With r²SCAN, we obtain for the O PKA in hafnium oxide (HfO2) (monoclinic baddeleyite structure, axes a < b < c, β = 99°, bonded to 4 Hf, 192-atom cell at 0 K, kicked about 3° off [100], 61° from pointing at a bonded neighbour, on a line that passes 1.1 Å from the O atom 2.8 Å ahead, one trajectory after a recoil of 42.8 eV) (remark: not checked against measurements) a total formation energy of the relaxed residual defects of 5.59 eV.
With r²SCAN, we obtain for the Ga PKA in gallium antimonide (GaSb) (F-43m) (bonded to 4 Sb, 144-atom cell at 0 K, kicked about 3° off [110], 38° from pointing at a bonded neighbour, on a line that passes 0.2 Å from the Ga atom 4.3 Å ahead, one trajectory after a recoil of 8.29 eV) (remark: not checked against measurements) a total formation energy of the relaxed residual defects of 4.07 eV.